Computed values

At the r²SCAN+rVV10 level, a parallel bilayer of WS2 on MoS2 in AbA CaC stacking (sites lettered from the bottom, anions in capitals, strained to a common lattice, in an applied vertical field D/ε0, positive upward, atoms held fixed, steps are vacuum above minus below, without the applied field's own drop) (remark: not checked against measurements) shows an electrostatic potential step Δφ at 2 V/nm of 2126.8 mV.
At the harmonic transition-state theory on rev-vdW-DF2 level, the reaction MoO2(NH2)Br* → MoO2(NH)Br* + H* on Mo/N-terminated β-Mo2N(001) (remark: this method missed its lab check on barriers; the program warned about an electronic state) shows a log10 of the reverse rate constant in s⁻¹ at 300 °C, per site at unit coverages of 3.1.